Simulation summary

half-monolayer (2×1) phase of O in triply coordinated sites on Mo(110), C atom (bonded to 2 H and 2 C; one of 2 alike) of intact adsorbed tricarbonyl(1,3-cyclohexadiene)ruthenium, 0.89 nm⁻² coverage / r²SCAN ΔSCF on r²SCAN+rVV10 geometries (remark: not checked against measurements; a bond of the surface opens; the hole is probably overscreened in this small cell; a charge-transfer final state, so the main line may lie higher) / core-level C 1s binding-energy shift (relative to C bonded to 2 H and 2 C in gaseous Ru(chd)(CO)3, after adding the adsorbate-free surface's work function): -0.38 eV / final-state (screening) part of the C 1s shift (relative to C bonded to 2 H and 2 C in gaseous Ru(chd)(CO)3, after adding the adsorbate-free surface's work function): -1.44 eV
amorphous oxide of Ga and Zn in the atomic ratio 5:1, O atom (neighbours Ga at 1.84 Å (which has 4 O), Ga at 1.93 Å (5 O), Zn at 1.97 Å (4 O)), no defects, quench #4, broadening = 1 eV, energy calibrated to expt. ZnO peak / r²SCAN with a full core hole (remark: such values missed their lab check; a learned potential made the glass) / 5th peak energy in O K-XANES (of 5 peaks): 545.2 eV
NF₃ adsorbed on aminated monoclinic HfO₂(001), with 3.8 bridging NH₂ and 3.8 bridging OH per nm², molecular adsorption, coverage 0.95 nm⁻² / HSE06-D3//r²SCAN+rVV10 (remark: not checked against measurements; the surface is metastable, as it has a lower form; at best metastable, as a reacted form is lower in r2SCAN+rVV10) / adsorption energy, defined as E(adsorbate/surface) − E(surface) − E(free adsorbate): -0.24 eV
one adsorbed Ni atom on the bare (100) surface of MgO / rev-vdW-DF2 (remark: the same calculation in r2SCAN+rVV10 missed its lab check on barriers; assumes that the spin changes freely along the path) / minimum activation energy for surface diffusion by hopping: 0.801 eV
antiparallel bilayer of CdI2-type PbBr2 in AbC CbA stacking, registry given bottom first, anions in caps / LDA (remark: not checked against measurements) / energy difference relative to the AbC AcB stacking configuration: 70.40 meV per unit cell / spacing of the atomic planes bounding the van der Waals gap: 3.651 Å
hydroxylated (101) surface of α-cristobalite SiO₂, 4.9 OH nm⁻², all single silanols, reaction O-GeH3* + O3 → O-GeH2(OOOH)* (oxidant's insertion; following O-H* + Ge2H6 → O-GeH3* + GeH4; the grafted Ge is bonded to one O of the surface; GeH3 = germyl), periodic surface cell, 1.63 nm² / transition-state theory on ωB97M-V//r²SCAN+rVV10 (remark: not checked against measurements; one determinant describes ozone poorly) / log10(k/s⁻¹) from the adsorbed state at 300 °C: 7.2 / log10(k/s⁻¹) from the adsorbed state at 400 °C: 7.8
Ni₃Al [Pm3̄m, #221], migration of the P interstitial, via kick-out of Ni by P, p(PH₃) = p(H₂) = 1 bar, assuming the dilute limit and no compound formation / r²SCAN + harmonic transition-state theory (remark: not checked against measurements; run without spin, though r2SCAN would give the crystal moments) / log₁₀ of the permeability Φ (atoms m⁻¹ s⁻¹) at 100 °C: -5.3 / log₁₀ of the permeability Φ (atoms m⁻¹ s⁻¹) at 400 °C: 7.4
m-phase HfO₂ (P21/c) with a tin content of 6.25% of all cations, -2% biaxial strain relative to the polar phase's (001) plane, lowest-energy orientation for this phase, one Hf₃₀Sn₂O₆₄ SQS cell / HSE06 on r²SCAN+rVV10 geometries (remark: not checked against measurements) / ΔE_HOMO relative to the polar Pca2_1 film, aligned at the anions: -0.07 eV / conduction band minimum relative to that of the polar Pca21 film (aligned at the anions): -0.23 eV
Ru [P6₃/mmc, #194], atomic Br_ads on the (0001) face, unreconstructed, with the B step (close-packed, with a triangular microfacet), on the vicinal (01-19) surface with terraces 10.5 Å wide on average, between A and B steps in turn, one Br per 8.1 Å of step, with Br at the step, bonded to 2 Ru of the step's edge, 1 Ru of the step's foot and 2 Ru of the terrace / PBEsol (remark: not checked against measurements; on a coarse k-mesh; may be a saddle) / relative energy ΔE with respect to the preferred site at the step: 0.62 eV
HF-modified AlN(0001) (4.0 HF adsorbed per nm², top Al initially 75% OH-capped and 25% H₂O-capped), 1.00 nm^2 surface supercell / r²SCAN+rVV10 (remark: a rebuilt layer, which a real surface needn't reach; the polar slab has an unscreened field; the starting surface has a lower form) / average Bader charge, before surface modification, on surface N atoms that receive 1 added H: -2.49 e / final-state mean Bader charge of surface nitrogen bonded to 1 added H: -2.08 e / mean N–Al back-bond length before modification, for back bonds that stay intact, surface N bonded to 1 of the added H: 1.885 Å / mean bond distance from surface N carrying 1 added H to its back-bonded Al neighbours, intact bonds, after modification: 1.884 Å
beta-Si₃N₄, Rh_Si defect, charge -1, spin 1, about C1 symmetry, nucleus: Si with 4 N at 1.66 to 1.75 Å, 3.07 Å from the atom with the most spin / DD-PBE0 on HSE06 geometries (remark: the isotropic part lacks core polarization) / A_iso(²⁹Si): -7.92 MHz / anisotropic ²⁹Si hyperfine constant b (A∥ = a + 2b): -0.72 MHz
MFM capacitor at V = 0 (film: Pca21 Hf₀.₅Zr₀.₅O₂ (001), both electrodes: W (110)), 8 cation planes thick, ordered alloy, bcc W strained to fit the film, abrupt single-domain model, polarization counted from cubic fluorite, polarized from bottom to top, with one added H atom in the bottom electrode, one per 79 Å², neutral cell / RPBE on r²SCAN+rVV10 geometries (remark: not checked against measurements) / E_f of the added H vs. H₂ at 0 K (uncorrected): 0.82 eV
the product complex of the gas-phase ligand exchange InF3 + Ga(CH3)3 → In(CH3)F2 + Ga(CH3)2F, singlet / PBE0-D3(BJ)//ωB97X-D3(BJ) (remark: not checked against measurements) / ΔH(298 K) relative to separated reactants: -271.9 kJ mol⁻¹
CH on the Ni-terminated (100) surface of δ-Ni₂Si (axes b < a < c) bearing 15.3 Si atoms per nm², cell cross-section 1.05 nm^2 / rev-vdW-DF2 / d(C_ads–Si_surf), shortest: 1.91 Å / length of the C–H bond in the adsorbed state: 1.10 Å
reaction Ir(Me-amd)(CO)2* → Ir(Me-amd)(CO)* + CO* on Ir(111) precovered with 1.9 Me-amd per nm², 1.61 nm² cell, Me-amd: N,N'-dimethylacetamidinate / RPBE//rev-vdW-DF2 (remark: the reactant is unbound in this method, so this means little) / transition-state energy relative to the adsorbed reactant: 0.09 eV
bare hexagonal La₂O₃(0001) surface, surface O atom (bonded to 2 La, and to C of the adsorbate; 1.6 Å above the adsorbate-free surface's top heavy atom) beside reacted hexafluorobutadiene (split into 3 × F (on La) and C4F3 (on La and O)), 0.83 nm⁻² coverage / PBEsol ΔSCF on r²SCAN+rVV10 geometries (remark: its lab check passed, but had no case like this; other products may be lower; a little less sure, as it converged slowly) / EB(O 1s) (adsorbate-free surface E_vac = 0, calibrated to one experimental line): 537.74 eV